Calculated properties

Compound	Symmetry	Method	Result
LaN2SeTa	P4mm, No. 99	r2SCAN meta-GGA	D_calc 7.457 g/cm^3; average nearest-neighbor distance 2.218 angstrom; unit-cell edge length a 3.958 angstrom; cell parameter along the c axis 6.068 angstrom; average distance from the Se site to the atoms in its nearest-neighbour shell 2.484 angstrom
Al4P2AsSb	P3m1	WC	theoretical band gap E_g 0.47 eV